DFT results

V<sub>4</sub>C<sub>3</sub> (space group R-3m), (10-11) face, 7.5 Å thin film by HSE -> D(E) averaged from about 0.2 eV below to about 0.2 eV above E<sub>F</sub> 0.317 states/eV per atom
Cu<sub>4</sub>RhTa (space group F-43m) by r2SCAN+rVV10 -> D(E) averaged from about 0.4 eV below to about 0.4 eV above E<sub>F</sub> 0.378 states/eV per atom